Within PET-OMat-S (machine-learned potential), tetragonal WRu$_{3}$In$_{2}$ (P4/mmm, tetragonal) is found to have a B$_{0}$ of 184 GPa. Within DFT-PBEsol, rhombohedral Ti$_{3}$Mo$_{3}$AgAl (R3, rhombohedral) is found to have a V/N of 16 A^3/atom. FeNi5Te6 (R-3) was studied in DFT-PBEsol, where its formation energy from the elements equals -0.2 eV atom⁻¹. Within EV93, tetragonal ordered Mg$_{0.5}$Cd$_{0.5}$S (I-42d, tetragonal) is found to have a relative permittivity ε$_{r}$ (electronic contribution, averaged over directions) of 4.354, a polarization-averaged long-wavelength refractive index of 2.087 and a refractive index difference n$_{e}$ − n$_{o}$ of -0.001. Within DFT-PBEsol, BaMnSO (P21/m) (-1% biaxial strain in the (010) plane) (remark: doubtful: it relaxed to a cell whose proportions differ from the given one's by over 8%) is found to have a V/N of 19 A^3/atom. Within DFT (LDA), triclinic ordered InAl$_{0.5}$Ga$_{0.5}$BAs$_{3}$ (P1, triclinic) (remark: doubtful: it includes the strain energy of another functional's geometry) is found to have a formation energy from the elements of -0.1 eV atom⁻¹. monoclinic MgPd$_{2}$O$_{3}$ (C2/m, monoclinic) (same cell size and shape as MgNi$_{2}$O$_{3}$) was studied in DFT-PBEsol, where its density of states within about 0.4 eV of the Fermi energy equals 0.410 states/eV per atom and its max. Γ phonon freq. (computed cell) equals 594.9 cm⁻¹. tetragonal NiCu$_{2}$Al$_{4}$ (I4/mmm, tetragonal) was studied in DFT-PBEsol, where its intrinsic resistivity at 300 K equals 6 μΩ cm. monoclinic Si$_{6}$GeCSn$_{4}$ (C2, monoclinic) (+2.4% (001) biaxial strain) was studied in DFT-PBEsol, where its V/N equals 23 A^3/atom. Within BLYP, rhombohedral Ca$_{2}$Rh$_{3}$Sb (R-3m, rhombohedral) is found to have a V/N of 21 A^3/atom. Within PET-OMAD-S (machine-learned potential), SnPbGe7Si (Cm) is found to have a B$_{0}$ of 56 GPa. rhombohedral ZnGeAs$_{2}$ (R3m, rhombohedral) was studied in DFT-PBEsol (remark: doubtful), where its intrinsic resistivity at 300 K equals 57 μΩ cm. Within DFT-PBEsol, tetragonal Ti$_{3}$Zn$_{2}$Ga (P4/mmm, tetragonal) (remark: without LO-TO splitting) is found to have an ω$_{max}$(Γ) of 264 cm⁻¹. Within PET-OMAD-S+D3(BJ) (machine-learned potential), trigonal Sn$_{3}$S$_{5}$Se (P31m, trigonal) (+1.5% (0001) biaxial strain) is found to have a V/N of 22 A^3/atom. trigonal Al$_{4}$SeS$_{3}$Cl$_{4}$ (P3m1, trigonal) was studied in DFT (LDA), where its V/N equals 23 A^3/atom. Within DFT-PBEsol, orthorhombic Mo$_{2}$PtRh (Cmmm, orthorhombic) (remark: without LO-TO splitting) is found to have an ω$_{max}$(Γ) of 229 cm⁻¹.